First-principles data

Formula  Symmetry  System  Theory  Ionization potential [eV]
(111) cubic barium chloride surface  Fm-3m  4.2 Å thin film  HSE06@PBE  8.02
SSeSn  C2/m  two-dimensional (2D) nanosheet, 2 monolayers  HSE06@PBE  6.55